{"formula": "BaO", "sg": "Cmcm", "xc": "r2SCAN meta-GGA", "elongation of the equilibrium shape": 1.05, "flatness of the equilibrium shape": 5.6, "share of the equilibrium shape on its main form of face [%]": 65, "formation energy of a 5 nm particle [eV per atom]": -2.596}
{"formula": "BaSc2Se4", "sg": "#62", "xc": "r2SCAN meta-GGA", "elongation of the equilibrium shape": 1.08, "flatness of the equilibrium shape": 1.04, "share of the equilibrium shape on its main form of face [%]": 28, "mean surface energy of the equilibrium shape [J/m²]": 0.61, "formation energy of a 5 nm particle [eV per atom]": -2.001, "sphericity of the equilibrium shape": 0.95}
{"formula": "NbVO5", "sg": "Pnma", "xc": "r2SCAN meta-GGA", "elongation of the equilibrium shape": 1.22, "flatness of the equilibrium shape": 1.07, "share of the equilibrium shape on its main form of face [%]": 60, "mean surface energy of the equilibrium shape [J/m²]": 0.53, "formation energy of a 5 nm particle [eV per atom]": -2.638, "sphericity of the equilibrium shape": 0.82}
{"formula": "Cs5Y6CuSe12", "sg": "#189", "xc": "r2SCAN+rVV10", "elongation of the equilibrium shape": 1, "flatness of the equilibrium shape": 1.21, "share of the equilibrium shape on its main form of face [%]": 33, "mean surface energy of the equilibrium shape [J/m²]": 0.55, "formation energy of a 5 nm particle [eV per atom]": -1.771, "sphericity of the equilibrium shape": 0.91}
{"formula": "KYbP2O7·2H2O", "sg": "#14", "xc": "r2SCAN meta-GGA", "remark": "with most of the surface rearranged", "elongation of the equilibrium shape": 1.03, "flatness of the equilibrium shape": 1.15, "share of the equilibrium shape on its main form of face [%]": 61, "mean surface energy of the equilibrium shape [J/m²]": 0.44, "formation energy of a 5 nm particle [eV per atom]": -2.131, "sphericity of the equilibrium shape": 0.81}
{"formula": "Nd5CdTe4", "sg": "I4/m", "xc": "r2SCAN+rVV10", "elongation of the equilibrium shape": 1.04, "flatness of the equilibrium shape": 1, "share of the equilibrium shape on its main form of face [%]": 58, "mean surface energy of the equilibrium shape [J/m²]": 0.67, "formation energy of a 5 nm particle [eV per atom]": -1.245}
{"formula": "Rh7AsP3", "sg": "#160", "xc": "r2SCAN meta-GGA", "elongation of the equilibrium shape": 1, "flatness of the equilibrium shape": 1.04, "share of the equilibrium shape on its main form of face [%]": 33, "mean surface energy of the equilibrium shape [J/m²]": 1.55, "formation energy of a 5 nm particle [eV per atom]": -0.544, "sphericity of the equilibrium shape": 0.95}
{"formula": "RbHf4N5", "sg": "R3m", "xc": "r2SCAN meta-GGA", "elongation of the equilibrium shape": 1, "share of the equilibrium shape on its main form of face [%]": 70, "sphericity of the equilibrium shape": 0.63}
{"formula": "SbAs3O6", "sg": "#4", "xc": "r2SCAN+rVV10", "elongation of the equilibrium shape": 1.56, "share of the equilibrium shape on its main form of face [%]": 63}
{"formula": "hexagonal divanadium nitride", "xc": "r2SCAN meta-GGA", "elongation of the equilibrium shape": 1.13, "flatness of the equilibrium shape": 1, "share of the equilibrium shape on its main form of face [%]": 55, "mean surface energy of the equilibrium shape [J/m²]": 2.68, "formation energy of a 5 nm particle [eV per atom]": -0.870, "sphericity of the equilibrium shape": 0.93}
{"formula": "Co5As2", "sg": "#185", "xc": "r2SCAN meta-GGA", "elongation of the equilibrium shape": 1.05, "flatness of the equilibrium shape": 1, "mean surface energy of the equilibrium shape [J/m²]": 1.33, "formation energy of a 5 nm particle [eV per atom]": 0.138}
{"formula": "Y6Ir2O", "sg": "#14", "xc": "r2SCAN meta-GGA", "elongation of the equilibrium shape": 1.01, "flatness of the equilibrium shape": 1.1, "share of the equilibrium shape on its main form of face [%]": 15, "mean surface energy of the equilibrium shape [J/m²]": 1.13, "formation energy of a 5 nm particle [eV per atom]": -1.013, "sphericity of the equilibrium shape": 0.95}
{"formula": "bixbyite In2O3", "sg": "Ia-3", "xc": "r2SCAN+rVV10", "elongation of the equilibrium shape": 1, "flatness of the equilibrium shape": 1, "mean surface energy of the equilibrium shape [J/m²]": 1.21, "formation energy of a 5 nm particle [eV per atom]": -1.772, "sphericity of the equilibrium shape": 0.86}
{"formula": "Ag2CuSbSe4", "sg": "#121", "xc": "r2SCAN+rVV10", "elongation of the equilibrium shape": 1.04, "flatness of the equilibrium shape": 1, "share of the equilibrium shape on its main form of face [%]": 36, "mean surface energy of the equilibrium shape [J/m²]": 0.39, "formation energy of a 5 nm particle [eV per atom]": -0.056, "sphericity of the equilibrium shape": 0.96}
{"formula": "CsBe2ScAl6V2O18", "sg": "#166", "xc": "r2SCAN meta-GGA", "elongation of the equilibrium shape": 1, "flatness of the equilibrium shape": 3.62, "share of the equilibrium shape on its main form of face [%]": 63, "mean surface energy of the equilibrium shape [J/m²]": 0.40, "formation energy of a 5 nm particle [eV per atom]": -2.974, "sphericity of the equilibrium shape": 0.66}
{"formula": "TbLu3Br6", "sg": "#12", "xc": "r2SCAN+rVV10", "elongation of the equilibrium shape": 5.41, "flatness of the equilibrium shape": 1.17, "share of the equilibrium shape on its main form of face [%]": 38, "mean surface energy of the equilibrium shape [J/m²]": 0.18, "formation energy of a 5 nm particle [eV per atom]": -1.604, "sphericity of the equilibrium shape": 0.67}